Calculated properties

SiHCH₃(ads) → SiCH₃(ads) + H(ads) on CoSi(100) with mixed Co/Si termination | harmonic transition-state theory on RPBE//rev-vdW-DF2 | log10 of the forward rate constant in s⁻¹ at 200 °C 10.5 | log10 of the forward rate constant in s⁻¹ at 300 °C 11.1 | log10 of the forward rate constant in s⁻¹ at 400 °C 11.5
the reaction CH3NHC* → CH2NHC* + H* on Ni(111) | r2SCAN+rVV10//rev-vdW-DF2 (remark: not checked against measurements) | reaction energy relative to isolated adsorbed species, without coadsorbate interactions 0.57 eV
bare Co(0001), surface Co atom (bonded to 9 Co, and to F of the adsorbate; 0.1 Å above the adsorbate-free surface's top heavy atom; one of 3 alike) beside intact adsorbed MoF6, coverage 1.19 per nm² | r2SCAN ΔSCF on r2SCAN+rVV10 geometries (remark: its lab check passed, but had no case like this; at best metastable, as a reacted form is lower; about the mean of a spin-split line) | Co 2p3/2 BE shift from the substrate signal -0.15 eV | Co 2p3/2 CLS in the initial-state approximation, relative to the substrate peak -0.19 eV | Co 2p3/2 XPS shift due to final-state effects, measured from the substrate's own peak 0.04 eV
bare α-Al2O3(0001), surface O atom (bonded to 3 Al, and to Ga of the adsorbate; 0.1 Å above the adsorbate-free surface's top heavy atom; one of 2 alike) beside reacted GaEt3 (split into C4H10Ga (on Al and O) and C2H5 (on Al)), coverage 0.73 per nm² | r2SCAN+rVV10 (remark: other products may be lower) | shortest O-Al bond distance 1.87 Å | maximum bond distance r_max(O–Al) 2.17 Å | length of the O-Ga bond to the adsorbed species 1.91 Å
isolated Li⁰–Ru⁰ atom pair, Φ = V/V_C, with V_C the bare-nucleus Coulomb repulsion, lowest electronic state found | scalar-relativistic r2SCAN (remark: not checked against measurements) | φ(r = 1.4 Å) 0.00255 | φ(r = 1.5 Å) 0.00164 | φ(r = 1.6 Å) 0.000935 | φ(r = 1.8 Å) -0.000177 | φ(r = 2 Å) -0.00107
the reaction BHBr* → BH* + Br* on W(110) | harmonic transition-state theory on rev-vdW-DF2 (remark: this method missed its lab check on barriers) | log10 of the forward rate constant in s⁻¹ at 200 °C 10.6 | log10 of the forward rate constant in s⁻¹ at 300 °C 10.9 | log10 of the forward rate constant in s⁻¹ at 400 °C 11.2 | log10 of the reverse rate coefficient in s⁻¹ per surface site at 300 °C, for unit coverages of the reacting species 3.0
BSG dielectric containing four boron atoms per 15 silicon atoms (represented by Si₃₀B₈O₇₂), one Ar atom | transition-state theory on PBE0-D3(BJ) on r2SCAN+rVV10 geometries (remark: not checked against measurements; the glass is a bond-switching model; uncertain by an order of magnitude or more; a real film may be far more permeable) | log10 permeability in mol/(m s Pa) at 200 °C (dilute-gas limit, median of 5 cells) -24.8 | log10 permeability in mol/(m s Pa) at 400 °C (dilute-gas limit, median of 5 cells) -21.6 | log10 permeability in mol/(m s Pa) at 900 °C (dilute-gas limit, median of 5 cells) -18.4
gas-phase reaction MoO2Br2 + Si(OSiH3)3 → MoOBr2 + Si(O)(OSiH3)3, second reactant: a molecular model of an E′ centre, which is a threefold Si with an unpaired electron; surface modeled: silica | PBE0-D3(BJ)//ωB97X-D3(BJ) (remark: not checked against measurements; the pair has a much lower bound form, so the molecule may stay on the site instead) | H(products) − H(reactants) at 298 K 88.2 kJ mol⁻¹
low-density amorphous InGaZnO₄ (5.53 g/cm³), Zn atom (neighbours O at 1.89, 1.99 and 2.00 Å; H at 1.63 Å; nearest metal Zn at 2.77 Å; 1.63 Å from the defect) at interstitial H (charge -1; as H on metal; nearest metals Zn at 1.6 Å, Zn at 1.7 Å, Zn at 2.5 Å, Zn at 2.9 Å and Zn at 3.1 Å) | r2SCAN ΔSCF (remark: not checked against measurements; a learned potential made the glass; usually not the lowest form at this charge; includes a lasting rearrangement of the glass; without the cell's charged background, about 0.2 eV higher per unit of positive charge) | Zn 2p BE shift vs. mean Zn BE of the defect-free film 0.14 eV
wurtzite AlN doped with 25% Sc on the cation sites, (0001) layer under equibiaxial strain of +2%, one Al₃₆Sc₁₂N₄₈ special quasi-random cell, domain-wall-free polarity inversion through the h-BN-like layered structure | DFT (PBEsol) (remark: not checked against measurements) | activation barrier for ferroelectric switching 118.8 meV per formula unit | reaction energy of polarization switching, E_final − E_initial, without dopant rearrangement 3.2 meV per formula unit
tetragonal (P42/nmc) Hf0.5Zr0.5O2 with Lu on 6.25% of the cation sites and compensating vacancies on 1.56% of the O sites, stress-free, one quasi-random Hf15Zr15Lu2O63 cell | r2SCAN+rVV10 (remark: not checked against measurements) | average ion-clamped dielectric constant ε_∞ 4.89
gas-phase reaction InMe2(CF3) → InMe(CF3) + Me | a collision-limit estimate on PBE0-D3(BJ) (remark: not checked against measurements) | log10(k∞,max/s⁻¹) at 200 °C -11.0 | log10(k∞,max/s⁻¹) at 300 °C -6.0 | log10(k∞,max/s⁻¹) at 400 °C -2.5
gaseous WO(OH), name: hydroxooxotungsten | binary-encounter-Bethe (BEB) theory on Hartree-Fock orbitals with an ωB97M-V threshold (remark: not checked against measurements; Hartree-Fock's electronic state may differ from DFT's) | electron-impact TICS at 10 eV 0.124 Å² | electron-impact TICS at 12 eV 0.440 Å² | electron-impact TICS at 15 eV 1.16 Å² | electron-impact TICS at 20 eV 2.83 Å² | electron-impact TICS at 30 eV 5.14 Å² | electron-impact TICS at 50 eV 7.07 Å²
interstitial vanadium inside the layer in free-standing monolayer 2H-WSe2 | r2SCAN+rVV10 (remark: the same atoms are lower as another defect; not checked against measurements) | defect formation energy in the neutral charge state, with the V chemical potential set by bcc V 3.32 eV
VAl₃ in I4/mmm, no. 139, (1 1 0)-oriented surface, outer planes as cut: AlV/Al2/AlV/Al2 at depths of 0.0/1.3/2.7/4.0 Å, axes: 3.8 × 3.8 × 8.3 Å | optB88-vdW//rev-vdW-DF2 (remark: not checked against measurements) | surface energy σ (at mid-range chemical potentials) 2.4 J m⁻²
Au in Fm3̄m, no. 225, (111) extrinsic stacking fault | RPBE on r2SCAN geometries (remark: not checked against measurements) | planar fault energy 25.6 mJ/m²
antipolar orthorhombic (Pbca) HfO2, clamped to the polar phase's (001) plane at +2% biaxial strain, in its own lowest orientation | r2SCAN+rVV10 | effective coordination number around Hf 6.8 | mean bond length of hafnium atoms 2.148 Å | effective coordination number around O 3.4 | mean bond length of oxygen atoms 2.146 Å
Si(100)-(2×1), with one H on each dimer atom, reaction Si-H* + MoCl5 → Si-Cl* + MoHCl4 at a full inhibitor layer of butylphosphonic acid (bound by BuPO3H2 + H* → PC4H10O3* + H2; 5.1 per nm²), less one molecule per cell,, 1.18 nm² cell | rev-vdW-DF2//r2SCAN+rVV10 (remark: not checked against measurements) | reaction energy from the separated reactants to the adsorbed products -0.09 eV | reaction energy from the separated reactants to the separated products 0.57 eV
clean AlN(10-10), reaction Al(CH3)3(g) → Al(CH3)2* + CH3* (dissociative adsorption; Al(CH3)2 goes to the N atom and CH3 to the Al atom) at two bonded surface atoms (bare Al and bare N), 1.23 nm² cell | r2SCAN+rVV10 | Bader charge of reacting N (TS) -2.52 e | Bader charge of reacting C (TS) -0.73 e
h-BN, interstitial P, each chemical potential set to the energy per atom of the pure element | r2SCAN+rVV10 with HSE06 band edges (remark: a lower state may be missing; not checked against measurements) | defect formation energy E^f for a mid-gap Fermi level 5.53 eV | favoured charge state with the Fermi energy at the middle of the band gap 0.00 e
wurtzite AlN with In on 16.7% of the cation sites, (0001) film at -1% biaxial strain, one quasi-random Al40In8N48 cell, single domain | DFT-LDA (remark: not checked against measurements) | stiffness coefficient C11 373 GPa | stiffness coefficient C12 151 GPa | stiffness coefficient C13 112 GPa | stiffness coefficient C33 381 GPa | stiffness coefficient C44 96 GPa
Si₄₆N₃₂C₂₆H₂₈ model of a-SiCN:H at 21 at% H, reaction Si-H + NH3 → Si-NH2 + H2 of one molecule with one Si-H bond, cleavage of one 1.49 Å bond chosen for a low-lying transition state, between an attacked Si bonded to 1 H and 3 C and a leaving H bonded to 1 Si | transition-state theory on r2SCAN+rVV10 (remark: not checked against measurements; the glass is a bond-switching model; other bonds change too; this glass's gap and easiest reactions may be those of defects; may be several orders of magnitude too high; the highest of 2 saddles; no tunnelling or back reaction) | base-10 logarithm of the unimolecular rate constant in s⁻¹ for reaction of the pre-reactive complex at 25 °C -10.6 | log₁₀ k_eff (effective rate per bond in s⁻¹, equilibrium with 1 bar gas, 25 °C) -11.7
the gas-phase dissociative ionization e⁻ + Ti(OH)3 → Ti(OH)2 + OH⁺ + 2 e⁻ | CCSD(T)//ωB97X-D3(BJ) (remark: not checked against measurements) | minimum energy thermochemically required for the reaction at 0 K 18.15 eV
unsupported 2-cation-layer Hf₀.₅Zr₀.₅O₂ (101) slab cleaved from the tetragonal P42/nmc phase, indices in the a, b, c = 3.6, 3.6, 5.2 Å setting, Hf/Zr alternating plane by plane, after adsorption of 4 H₂O per side per 45 Å² cell | one-shot HSE06 on r2SCAN+rVV10 orbitals and geometries (remark: not checked against measurements; sensitive to the arrangement of H) | change in ionization potential relative to the bare film (from the bulk VBM, averaged over both surfaces) -1.72 eV
In-Ga-Zn oxide (amorphous, 1:3:6 metal atomic ratio), Zn atom (bonded to 4 O; 2.89 Å from the defect) at an O vacancy holding one H (charge -1; as H on metal; the missing O was bonded to 1 Ga and 3 Zn; nearest metals Zn at 1.4 Å, Zn at 1.4 Å, Zn at 1.6 Å, Zn at 3.4 Å and Zn at 3.4 Å) | DFT (r2SCAN) (remark: such values missed their lab check; a learned potential made the glass; metals trap two of the electrons, and in HSE06 such forms are almost never as stable as charge +1; the sign means little, as η is near 1) | electric quadrupole interaction constant C_Q(⁶⁷Zn) 35.5 MHz | electric-field-gradient (EFG) asymmetry η 0.94
bare cubic TaN(100), distorted, H2 adsorbed, at a gas pressure of 10 Pa, in a 1.54 nm² simulation cell | transition-state theory on optB88-vdW//r2SCAN+rVV10 (remark: not checked against measurements; a structure isn't fully relaxed; its electronic state is in doubt; the ideal slab's distortion is peculiar to this cell) | base-10 logarithm of the equilibrium fractional coverage of the intact adsorbate at 250 °C, without reactions -9.4
C diffusion into the Ru(0001) surface, 1.7 C/nm², most stable surface site → most stable subsurface site within the top 2.15 Å | rev-vdW-DF2 + harmonic transition-state theory | log₁₀ k (T = 200 °C, k in s⁻¹) -4.4 | log₁₀ k (T = 300 °C, k in s⁻¹) -1.4 | log₁₀ k (T = 400 °C, k in s⁻¹) 0.8
Si₂₈B₆P₄O₇₅ glass (a borophosphosilicate with Si, B and P in the atomic proportions 14:3:2), reaction B-O + NH3 → B-NH2 + H-O of one molecule with one B-O bond, at a representative 1.36 Å B–O bond, attacked B coordinated by 3 O, leaving O by 1 B and 1 Si, B–O–Si angle 127° | transition-state theory on r2SCAN+rVV10 (remark: not checked against measurements; the glass is a bond-switching model; no tunnelling or back reaction) | common logarithm of the preexponential factor A in s⁻¹ (T = 900 °C, zero-point contribution included) 13.8
interstitial oxygen in amorphous indium gallium oxide (In:Ga = 1:5), site that forms a peroxide in charge state 0, with O–Ga bond lengths of 1.97 and 2.01 Å for one O and 1.92 and 2.02 Å for the other, E_F at the CBM, referenced to ½O₂ | hybrid DFT (HSE06) (remark: a learned potential made the glass; not checked against measurements, and a related check on crystals missed; a single hole may be bound too weakly; one site in one model) | charged-state formation energy (q = -1) 0.41 eV
5-layer stack of MoS2 in AbA BaB CbC BcB CbC stacking, bottom-up stacking notation, uppercase anions | r2SCAN+rVV10 (remark: not checked against measurements) | E_C − E_vac,top at 0.53 of the Γ→K path -4.404 eV | CBM weight on layer 1 from the bottom 4 % | CBM weight on layer 2 from the bottom 13 % | CBM weight on layer 3 from the bottom 33 % | CBM weight on layer 4 from the bottom 36 % | CBM weight on layer 5 from the bottom 14 %
a-Ga-Zn-O (cation ratio Ga:Zn = 1:1), Ga atom (neighbours O at 1.83, 1.84 and 1.96 Å; nearest metal Zn at 3.01 Å; 1.69 Å from the defect) with the most spin in its sphere at an O vacancy (charge +1; the missing O was bonded to 1 Ga and 2 Zn; nearest metals Ga at 1.7 Å, Zn at 2.0 Å, Zn at 2.1 Å, Zn at 2.9 Å and Zn at 3.8 Å) | DFT (r2SCAN) (remark: not checked against measurements; a learned potential made the glass; this method's Ga and In couplings were 30 to 70% too small in two measured radicals; the isotropic part lacks core polarization; this form is never the stable one in HSE06) | isotropic ⁶⁹Ga hyperfine interaction A_iso 2257 MHz | smallest-magnitude principal value of the ⁶⁹Ga hyperfine tensor 2184 MHz | principal value of A(⁶⁹Ga) with the second-largest magnitude 2185 MHz | principal ⁶⁹Ga hyperfine coupling constant of largest magnitude 2403 MHz
the aqueous cleavage of the Si-Si bond of SiH(OSiH3)2-SiH3 (a cluster model of silicon's native oxide) by F⁻, 3 further explicit waters, etchant at 1 mol/L, associative path | r2SCAN-D4/SMD//B3LYP-D4 (remark: this method missed its lab check) | ΔG‡ of TS4 (H transfer) measured from the separated reactants at 25 °C 40.3 kJ mol⁻¹ | ΔG of the product complex vs. separated reactants (25 °C) -85.8 kJ mol⁻¹